DFT results

Task: estimate the GGA-PBEsol result for Mn1 Pd8 Pt2 (C2/m) (magnetic moments reversed on every other (010) plane).
Answer: DOS within ~0.4 eV of E_F 1.351 states/eV per atom, largest single-site spin moment (m_max) 3.874 μB and energy referenced to the solution from a ferromagnetic initial guess -11.32 meV per Mn atom

Task: estimate the EV93 result for HfZr2S3Se3 (R3).
Answer: energy at which optical absorption first reaches 10 per micrometre 1.730 eV, reflectance at 589 nm 46.20 %, refractive index at 589 nm 4.180, 589 nm extinction coefficient 2.060, refractive index at 193 nm 1.551 and 193 nm extinction coefficient 2.067

Task: estimate the r²SCAN result for Ga4AlSb5 (Cm) (+0.75% uniaxial strain along [0001]).
Answer: E(ε) − E(0) 0.483 meV atom⁻¹ and longitudinal stress in uniaxial tension (+) or compression (−) 0.749 GPa

Task: estimate the GGA-PBEsol result for Y6ScInN8 (C2/m).
Answer: hole conductivity effective mass (directional harmonic mean) 0.530 m_0

Task: estimate the r2SCAN+SOC result for Cu2Ag (I4/mmm).
Answer: DOS within ~0.2 eV of E_F 0.270 states/eV per atom

Q: What does BEEF-vdW give for Ag1 In4 Pt2 (R-3m)?
A: The formation energy per atom is -0.3 eV atom⁻¹.

Task: estimate the GGA-PBEsol result for Ca1 Cr2 O5 (P21/m) (remark: not the ground state).
Answer: cell volume per atom 12 Å3/atom

Task: estimate the HSE06 result for Cu3 S2 Se1 (R3m).
Answer: computed electronic band gap 0.0 eV

Q: What does HSE06 give for Ag2 Hf1 O6 Se1 (R3)?
A: The energy at which optical absorption first reaches 10 per micrometre is 4.030 eV, the reflectance at 589 nm is 11.36 %, the refractive index at 589 nm is 2.017, the 589 nm extinction coefficient is 0.009, the refractive index at 193 nm is 2.124 and the 193 nm extinction coefficient is 0.438.

Q: What does r²SCAN give for Ce1 Ni1 Si1 (P63/mmc)?
A: The refractive index at 193 nm is 1.861 and the 193 nm extinction coefficient is 1.873.

Q: What does MS0 give for Ta2Co3NiSi6 (R3m)?
A: The DOS within ~0.4 eV of E_F is 0.336 states/eV per atom.

Q: What does LDA give for Pb4 Se1 Te4 Zn1 (I4/mmm)?
A: The hole conductivity effective mass (directional harmonic mean) is 0.183 m_0.